Simulation summary

Within HISS, Ga₂PAs [#156] is found to have a volume of 21.2 Å³ per atom.